Computed values

Formula & Symmetry & Case & Functional & Remark & Energy of formation [eV] \\
\hline
BaAgCuSb2 & P4/nmm & neutral Sb vacancy (5-fold site), 30-atom cell, from the pure elements & HSE & doubtful: it includes the strain energy of another functional's geometry & 2.15 \\
Zr$_{4}$O & Pm-3m & neutral Zr vacancy (12-fold site), 40-atom cell, O-rich & r²SCAN & - & 1.26 \\